crystal  space group  system  method  remark  result
SSeTe2Ti2  C2, #5  lattice fixed to that of Sn2SSeTe2  DFT-PBEsol  -  mean distance to the nearest neighbour 2.408 Å; mean distance from the Ti site to its 4 nearest neighbours 2.501 Å
F6LiSrZn  P312, #149  biaxially strained by +1.5% in the (0001) plane, cell otherwise fixed  DFT-r2SCAN  -  mean distance to the nearest neighbour 2.010 Å; shortest distance from Li to its first shell of neighbours 2.022 Å; longest distance from Li to its first shell of neighbours 2.022 Å
GaAs (gallium monoarsenide)  P4_2/mnm, #136  biaxially strained by +3.6% in the (001) plane, cell otherwise fixed  DFT-HSE06  -  mean distance to the nearest neighbour 2.494 Å; shortest distance from Ga to its first shell of neighbours 2.494 Å; longest distance from Ga to its first shell of neighbours 2.553 Å
ClCsHORb  P1, #1  biaxially strained by +1.5% in the (001) plane, cell otherwise fixed  DFT-r2SCAN  -  mean distance to the nearest neighbour 2.130 Å; shortest distance from Cl to its first shell of neighbours 2.952 Å; longest distance from Cl to its first shell of neighbours 2.952 Å
half-Heusler HfPdSn  -  biaxially strained by +2.4% in the (111) plane, cell otherwise fixed  DFT-r2SCAN  -  mean distance to the nearest neighbour 2.747 Å; shortest distance from Sn to its first shell of neighbours 2.756 Å; longest distance from Sn to its first shell of neighbours 2.788 Å
Cd2Fe  Cmcm, #63  lattice fixed to that of FeZn2  DFT-r2SCAN  -  mean distance to the nearest neighbour 2.542 Å; mean distance from the Cd site to its 12 nearest neighbours 2.674 Å
PH4Br (phosphonium bromide)  P4/nmm, #129  +1.5% shear deformation between [100] and [001]  HSE06+D3  -  mean distance to the nearest neighbour 1.600 Å; shortest distance from Br to its first shell of neighbours 2.596 Å; longest distance from Br to its first shell of neighbours 2.654 Å
O2ScY  R-3m, #166  lattice fixed to that of LaYO2  DFT-PBEsol  -  mean distance to the nearest neighbour 2.284 Å; mean distance from the Sc site to its 6 nearest neighbours 2.412 Å
CsBi2F7  Cmmm  +1.5% uniaxial strain along [001], other dimensions held  DFT-HSE06  -  mean distance to the nearest neighbour 2.412 Å; shortest distance from F to its first shell of neighbours 2.300 Å; longest distance from F to its first shell of neighbours 2.345 Å
AgCMnSc2  P4/mmm, #123  uniaxially strained by +1.5% along [001], zero transverse strain  DFT-r2SCAN  -  mean distance to the nearest neighbour 2.309 Å; shortest distance from Mn to its first shell of neighbours 1.977 Å; longest distance from Mn to its first shell of neighbours 1.977 Å
Heusler-type trimanganese silicide  -  uniaxially strained by -3.6% along [001], zero transverse strain  DFT-PBEsol  -  mean distance to the nearest neighbour 2.381 Å; shortest distance from Si to its first shell of neighbours 2.381 Å; longest distance from Si to its first shell of neighbours 2.381 Å
Ba2Mg2SeS3  Pmm2  +2% uniaxial strain along [001], other dimensions held  DFT-r2SCAN  -  mean distance to the nearest neighbour 2.727 Å; shortest distance from Mg to its first shell of neighbours 2.512 Å; longest distance from Mg to its first shell of neighbours 2.640 Å
Al2Pt  I4/mcm, #140  lattice fixed to that of Al2Cu  DFT-r2SCAN  -  mean distance to the nearest neighbour 2.513 Å; mean distance from the Pt site to its 10 nearest neighbours 2.534 Å
Ag3Br6Lu  R3, #146  lattice fixed to that of Na3LuBr6  DFT-r2SCAN  -  mean distance to the nearest neighbour 2.679 Å; mean distance from the Ag site to its 6 nearest neighbours 3.067 Å
KLuS2 (potassium lutetium sulfide)  R-3m, #166  lattice fixed to that of KInS2  DFT-r2SCAN  -  mean distance to the nearest neighbour 2.799 Å; mean distance from the Lu site to its 6 nearest neighbours 2.689 Å
CGa2O  P-4m2, #115  lattice fixed to that of Al2CO  DFT-r2SCAN  -  mean distance to the nearest neighbour 1.916 Å; mean distance from the Ga site to its 4 nearest neighbours 1.936 Å
chalcopyrite ZnGeP2  I-42d  +3.38% shear strain between [100] and [001]  DFT-r2SCAN  -  mean distance to the nearest neighbour 2.332 Å; shortest distance from Zn to its first shell of neighbours 2.349 Å; longest distance from Zn to its first shell of neighbours 2.372 Å
MoO6Sr3  C2/m, #12  lattice fixed to that of Ba3MoO6  DFT-HSE06  -  mean distance to the nearest neighbour 2.128 Å; mean distance from the Sr site to its first shell of neighbours 2.627 Å
NScZr  P-6m2, #187  biaxially strained by +1.5% in the (11-20) plane, cell otherwise fixed  DFT-r2SCAN  -  mean distance to the nearest neighbour 2.373 Å; shortest distance from N to its first shell of neighbours 2.179 Å; longest distance from N to its first shell of neighbours 2.355 Å
MoO4W  Cmmm, #65  uniaxially strained by -2.25% along [001], zero transverse strain  DFT-r2SCAN  -  mean distance to the nearest neighbour 1.954 Å; shortest distance from O to its first shell of neighbours 1.935 Å; longest distance from O to its first shell of neighbours 2.035 Å
InNSc2  P6_3/mmc, #194  lattice fixed to that of Y2InN  DFT-r2SCAN  -  mean distance to the nearest neighbour 2.624 Å; mean distance from the Sc site to its 3 nearest neighbours 2.361 Å
Ca2F8Sn  C2/m, #12  +1.5% shear deformation between [010] and [001]  DFT-r2SCAN  -  mean distance to the nearest neighbour 2.065 Å; shortest distance from Sn to its first shell of neighbours 1.936 Å; longest distance from Sn to its first shell of neighbours 1.992 Å
AlCaMgZn2  I-4m2, #119  -  DFT-r2SCAN  doubtful: two programs disagree under PBEsol  mean distance to the nearest neighbour 2.697 Å; lattice constant c 11.23 Å
rhombohedral BaBiO3  R-3  +1.12% shear strain between [1-100] and [0001]  DFT-r2SCAN  doubtful: the cells may differ in a second way, such as a distortion that only some of them made, so their differences needn't come from the stated change  mean distance to the nearest neighbour 2.258 Å; shortest distance from Bi to its first shell of neighbours 2.121 Å; longest distance from Bi to its first shell of neighbours 2.305 Å
1T-platinum disulphide  -  +1.12% shear deformation between [1-100] and [0001]  HSE06+D3  -  mean distance to the nearest neighbour 2.370 Å; shortest distance from S to its first shell of neighbours 2.370 Å; longest distance from S to its first shell of neighbours 2.371 Å
CuRu2  R32, #155  lattice fixed to that of Ru2Pt  DFT-r2SCAN  -  mean distance to the nearest neighbour 2.679 Å; mean distance from the Cu site to its 12 nearest neighbours 2.708 Å
GaLiSSe  I2_12_12_1, #24  biaxially strained by -3% in the (010) plane, cell otherwise fixed  DFT-HSE06  -  mean distance to the nearest neighbour 2.326 Å; longest distance from Ga to its first shell of neighbours 2.380 Å
MgO4Zn3  P-4m2, #115  lattice fixed to that of CdZn3O4  DFT-r2SCAN  -  mean distance to the nearest neighbour 2.023 Å; mean distance from the Mg site to its 4 nearest neighbours 2.021 Å
TiZrNi2  Amm2  on the lattice of ScZrNi2  DFT-r2SCAN  -  mean distance to the nearest neighbour 2.592 Å; mean distance from the Ti site to its 7 nearest neighbours 2.682 Å
Ca2GeO4 (dicalcium germanate)  Pbam, #55  lattice fixed to that of Ca2SnO4  DFT-r2SCAN  -  mean distance to the nearest neighbour 2.073 Å; mean distance from the Ge site to its 6 nearest neighbours 2.019 Å
HfZnAl2  I4/mmm  on the lattice of TaZnAl2  DFT-r2SCAN  -  mean distance to the nearest neighbour 2.694 Å; mean distance from the Hf site to its 12 nearest neighbours 2.813 Å
InGa2P3  Pmm2  on the lattice of InGa2As3  DFT-r2SCAN  -  mean distance to the nearest neighbour 2.483 Å; mean distance from the P site to its 4 nearest neighbours 2.519 Å